Simulation summary

* Hf2Pd2AlBi [I-42d], holes: r2SCAN + spin-orbit coupling (remark: The undoped crystal's own electrons and holes change the coefficient by 10 μV/K or more up to 10¹⁹ per cm³ at 600 K and up to 10²⁰ at 900 K, and the second set's often at heavier doping and lower temperature too. Those values, of which some even have their sign reversed, hang on the gap, and on giving electrons and holes the same relaxation time. HSE06 gives these bands a gap of 0.56 eV) thermoelectric power at 600 K and a carrier density of 1e+18 cm⁻³ 51 uV/K, thermoelectric power at 600 K and a carrier density of 1e+19 cm⁻³ 452 uV/K, thermoelectric power at 600 K and a carrier density of 1e+20 cm⁻³ 307 uV/K, thermoelectric power at 600 K and a carrier density of 1e+21 cm⁻³ 125 uV/K
* CaIn₂S₄ [No. 66], electrons: HSE06 + spin-orbit coupling thermoelectric power at 600 K and a carrier density of 1e+18 cm⁻³ -537 uV/K, thermoelectric power at 600 K and a carrier density of 1e+19 cm⁻³ -349 uV/K, thermoelectric power at 600 K and a carrier density of 1e+20 cm⁻³ -203 uV/K, thermoelectric power at 600 K and a carrier density of 1e+21 cm⁻³ -72 uV/K
* Ag₆TaVS₈ [No. 115], electrons: HSE06 + spin-orbit coupling thermoelectric power at 600 K and a carrier density of 1e+18 cm⁻³ -756 uV/K, thermoelectric power at 600 K and a carrier density of 1e+19 cm⁻³ -557 uV/K, thermoelectric power at 600 K and a carrier density of 1e+20 cm⁻³ -358 uV/K, thermoelectric power at 600 K and a carrier density of 1e+21 cm⁻³ -155 uV/K
* YPO4·2H2O [C2/c], holes: r2SCAN + spin-orbit coupling (remark: The holes are so heavy that they may hop rather than move in bands, which the calculation assumes) thermoelectric power at 600 K and a carrier density of 1e+18 cm⁻³ 856 uV/K, thermoelectric power at 600 K and a carrier density of 1e+19 cm⁻³ 658 uV/K, thermoelectric power at 600 K and a carrier density of 1e+20 cm⁻³ 460 uV/K, thermoelectric power at 600 K and a carrier density of 1e+21 cm⁻³ 262 uV/K